formula; symmetry; case; theory; remark; result; observed
Fe4 In1 Ti1; F-43m; +2.4% (111) biaxial strain; MACE-MPA-0 (machine-learned potential); -; mean atomic volume 14.0 Å³ per atom; -
Cu2 Ge1 Se4 Zn1; Pmn2_1; -; PET-OMAD-S (machine-learned potential); -; ΔE_f -0.34 eV atom⁻¹; -
RbKCdO2; I4mm; -; r²SCAN; -; "absorption edge at α = 10 μm⁻¹ 3.197 eV; 589 nm reflectivity 11.22 %; refractive index at a wavelength of 589 nm 2.008; extinction coefficient k at 589 nm 0.003; refractive index at a wavelength of 193 nm 1.294; extinction coefficient k at 193 nm 0.541"; -
fluorite-type SiO2; -; -; evGW0@r2SCAN; -; calculated bandgap 3.74 eV; SiO2 (amorphous): band gap 8.9 eV (approximate)
Al1 B5 N4 P2; R3; -0.5% (0001) biaxial strain; HSE; -; mean atomic volume 8.8 Å³ per atom; -
Au1 F6 Ta1; P4_2/mcm; cell parameters taken from AgTaF6; LDA (VWN); -; calculated bandgap 1.46 eV; -
Cu1 Dy2 O4; I4/mmm; -; HSE; doubtful; largest local magnetic moment (spin contribution) 4.913 μB; -
Mg1 S2 Se2 Zn3; R3m; -; rMGGAC; -; calculated bandgap 2.75 eV; -